Simulation summary

- YSc2Si2 (Pmc21): DFT-r2SCAN formation energy -0.78 eV per atom
- Os3Te8 (R-3, #148): DFT-r2SCAN formation energy -0.03 eV per atom
- CoCu3Al6 (P3m1): DFT-r2SCAN formation energy -0.31 eV per atom
- Ruddlesden–Popper O7Sr3Ti2: r²SCANh formation energy -3.42 eV per atom
- Li3(TeO3)(OH) (P21/m): r²SCAN+rVV10 formation energy -1.76 eV per atom
- EuRh2Sb (Cmcm, #63): DFT-r2SCAN formation energy -0.57 eV per atom
- BaAu (Pnma): DFT-r2SCAN formation energy -0.79 eV per atom
- As2Ba2Mn4Te3 (I4/mmm, #139): r²SCAN+rVV10 formation energy -1.01 eV per atom
- As4LaMg4Rb (C2/c, #15): DFT-r2SCAN formation energy -1.00 eV per atom
- RbGaMo2O8 (P-3): DFT-r2SCAN formation energy -2.17 eV per atom
- F4VZn (Cmmm, #65): r²SCAN+U formation energy -2.80 eV per atom
- Fe7CoN (I-4m2): DFT-r2SCAN formation energy -0.07 eV per atom
- Ruddlesden-Popper Ba2O4Sn (I4/mmm, #139): DFT-r2SCAN formation energy -2.61 eV per atom
- L12 In3Sc: DFT-r2SCAN formation energy -0.40 eV per atom
- Ba2Cr3Cs2F12 (C2/m, #12): DFT-PBE formation energy -2.85 eV per atom
- K5Sc3Mo2S10 (C2/m): r²SCAN+rVV10 formation energy -1.64 eV per atom
- K2Na2Gd4Nb2O13 (C2/c): DFT-r2SCAN formation energy -3.09 eV per atom
- B2Cr2Cu2O11 (C2/m, #12): DFT-PBE formation energy -1.58 eV per atom
- Ba2OS3Si (P21/m, #11): DFT-PBE formation energy -1.94 eV per atom
- Cl6NiRbW (P3m1, #156): r²SCAN+U+rVV10 formation energy -1.30 eV per atom
- RbSrBr3 (Pnma): DFT-PBE formation energy -2.01 eV per atom
- In3MgSr (I-4m2, #119): DFT-r2SCAN formation energy -0.44 eV per atom
- (SCl2)(POCl3) (P21/m): r²SCAN+D4 formation energy -0.85 eV per atom
- Be4H2O9Si2 (Imm2, #44): r²SCAN+rVV10 formation energy -2.65 eV per atom